crystal	symmetry	functional	result
Au1 In2 Ti1	P4/mmm	rev-vdW-DF2	cell volume per atom 19.4 Å^3/atom
Hf1 Pd1 Si2 Ta1	Cm	rSCAN	D(E) averaged from about 0.4 eV below to about 0.4 eV above EF 0.319 states/eV per atom